Mo (Im-3m), Y on Mo's site at the 1/2⟨111⟩ screw dislocation, Burgers vector 1/2⟨111⟩, line along ⟨111⟩, one defect per 8.1 Å of line by PBEsol (remark: the same calculation in r2SCAN missed its lab check in other metals) → defect–dislocation binding energy, positive for attraction 0.42 eV
reaction HCl + InCl2(AsH2)(H2O) → AsH3 + InCl3(H2O) in aqueous solution, undissociated species, c = 1 mol/L, pure H2O as implicit solvent only by DLPNO-CCSD(T)/CBS//B3LYP-D4 plus ωB97M-V/SMD solvation (remark: checked against only a few measurements) → ΔG of reaction (25 °C) -31.8 kJ/mol
gaseous IrMe3, name: trimethyliridium by ωB97M-V//ωB97X-D3(BJ) → energy change of the cation on relaxation from the neutral geometry -0.08 eV
V_O near the a-SiO2/a-InGaZnO4 interface, at a depth of 1.6 Å in amorphous SiO2 from interface 1 by HSE06 (remark: one site in one model; one charge is only metastable; a nearby site is lower; a lower state of another sort isn't counted; this method missed its lab check) → thermodynamic charge-state transition energy (+2/+1) measured from the valence band top of amorphous InGaZnO4 5.02 eV
Zr(N(CH3)2)3 adsorbed on Si-terminated ZrSi2(021) (axes c < a < b) by optB88-vdW//rev-vdW-DF2 (remark: the same calculation in rev-vdW-DF2 missed its lab check) → formation energy relative to Zr(s), CH4(g), NH3(g) and H2(g) 1.84 eV
NH2/NH3-terminated AlN(0001) (3:1, one adsorbate on each top Al atom), surface N atom (bonded to 2 H and Al, and to B of the adsorbate; donating 2 H bonds to N; 0.1 Å above the adsorbate-free surface's top heavy atom) beside intact adsorbed BF3, coverage = 1.00/nm2 by PBEsol ΔSCF on r2SCAN+rVV10 geometries (remark: its lab check passed, but had no case like this; the slab has an unscreened polarization field; the slab's own field lowers the top's lines by roughly 0.55 eV against the substrate's) → N 1s XPS peak position on a binding-energy scale zeroed at the adsorbate-free surface's vacuum level and calibrated with one measured line 402.52 eV, E_B(N 1s) − E_B(substrate N 1s) 1.67 eV
low-cristobalite SiO2(101) (single-silanol coverage: 4.9 nm⁻²), cell's unreacted O-H bonds (4, held in place) around the step O-H* + SiMe2(NMe2)2 → O-SiMe(NMe2)2* + CH4, 1.6 nm² supercell by PBEsol Born charges (remark: not checked against measurements; rough, from few k-points) → total IR absorption intensity of these bonds' stretches in the step's initial state (E-field along the surface normal) 24 km/mol
isolated neutral Ti–Ta atom pair, b = 0 trajectory on the lowest electronic state found, as a function of relative translational energy by scalar-relativistic ωB97M-V (remark: not checked against measurements) → r_min(E = 300 eV) 0.836 Å, r_min(E = 1000 eV) 0.618 Å, r_min(E = 3000 eV) 0.4427 Å